DFT results

formula  space group  functional  DOS within ~0.2 eV of E_F [states/eV per atom]
TiVPd4  C2/m  r2SCAN+SOC  0.855